Formula  System  Method  Remark  Quadrupole coupling C_Q of ¹⁷O [MHz]
melt-quenched amorphous InGaZnO4 (quench rate 270 K/ps)  O atom (bonded to 1 In, 1 Ga and 1 Zn at 1.84 to 2.08 Å), defect-free, quenched sample 6  r²SCAN with semicore states  such values missed their lab check; a learned potential made the glass  4.36